DFT results

PBEsol run on intermetallic Au3Ag4In2 (C2/m) finished: elastic Debye temperature = 185.4 K
PBEsol run on Zn2C2P3N (Cc) finished: volume = 20 Å³ per atom
PBEsol run on Ga8PAs7 (Fmm2), Se substituting for As (site 1 of 3), 1 in 21 finished: calculated widest gap near the Fermi level = 0.474 eV, calculated gap between filled and empty levels = 0.000 eV
optB86b-vdW run on Cr2Pd9Sb (chromium palladium antimonide) (P4/mmm), point defect Va(Pd)× (site 4 of 4), calculated in a cell of 24 atoms finished: density of states within about 0.4 eV of the Fermi level = 0.998 states/eV per atom, spin polarisation near the Fermi level = 48.15 %, net spin moment of the cell = 12.43 μB, largest spin moment on one atom = 3.158 μB
PBEsol run on BaSr2PbO5 (barium strontium lead oxide) (P-42m) finished: volume = 19 Å³ per atom
r²SCAN run on Sc4Hf4CoIr3Cu4 (P-43m) (remark: doubtful: it includes the strain energy of another functional's geometry) finished: formation energy = -0.6 eV per atom
r²SCAN run on ordered In0.5Al0.5P0.375As0.625 (Cm), point defect P(As)× (site 2 of 5), calculated in a cell of 32 atoms finished: mean outward shift of the defect site's first shell of neighbours = -0.060 Å, largest shift of a host atom = 0.063 Å
HSE06 run on InSeO3F (001) surface (P-1), thickness t = 13.0 Å finished: calculated smallest direct gap = 5.193 eV
HSE06 run on ilmenite MgTiO3, point defect Pb(Mg), sublattice concentration 1/8 finished: calculated widest gap near the Fermi level = 3.427 eV, calculated gap between filled and empty levels = 3.427 eV; vs lab value: undoped MgTiO3 (R-3): band gap = 3.7 eV (298 K)
r²SCAN+SOC run on intermetallic LaScAl2 (110) surface (P4/mmm), thickness t = 7.5 Å finished: surface energy = 1.1 J/m²
PBEsol run on Mn (110) surface (Pm-3n), thickness t = 8.5 Å (remark: doubtful) finished: magnetic moment = 0.2 μB per atom
HSE06 run on InBiS2 (C2/m), (010) surface, 9.3 Å film finished: electron affinity = 4.6 eV
HSE06 run on intermetallic ScMnPt2 (100) surface (I4/mmm), thickness t = 8.2 Å (remark: doubtful: it includes the strain energy of another functional's geometry) finished: surface energy = 1.6 J/m²
TPSS run on SnSi6C (Cm) (remark: doubtful: it includes the strain energy of another functional's geometry) finished: formation energy = 0.2 eV per atom
r²SCAN run on intermetallic WAu4 (I4/m) finished: density of states within about 0.4 eV of the Fermi level = 0.802 states/eV per atom
r²SCAN run on Heusler TiFe2Sn (Fm-3m) finished: median energy of the optical transitions = 2.215 eV